Q: What does rev-vdW-DF2 give for cyclo-CH2CH2CH2CH2CH adsorbed on the Co/Si-terminated CoSi(100) surface (remark: this method missed its lab check)?
A: The formation energy (against CH4(g) and H2(g)) is 3.18 eV.

Q: What does r2SCAN give for YNi4B in P6/mmm (r2SCAN lattice parameters and atomic positions)?
A: The mean Fermi velocity is 4.29 ×10⁵ m/s.